Calculated properties

SiO2 (P4_12_12, #92) (at 6 GPa) was studied in PBE+D3, where its relative enthalpy ΔH vs. the I4/mmm polymorph equals -199.2 meV per atom.
Li3In2CoO6 (C2/m, #12) was studied in PBEsol, where its cell volume per atom equals 10.0 Å^3/atom.
Within PBE, Al2O3 (R3m, #160) is found to have a crystal density of 3.639 g/cm^3, a mean nearest-neighbour distance of 1.883 angstrom, an a of 3.035 angstrom, a c-axis lattice parameter of 17.50 angstrom and a minimum distance from Al to any other atom of 1.752 angstrom. As measured, Al2O3 (phase not stated) has a density of 3.97 g/cm³ (298 K, fiber).
Within LAK, AuReO4 (I4_1/a, #88) is found to have an average electron effective mass of 0.63 mₑ.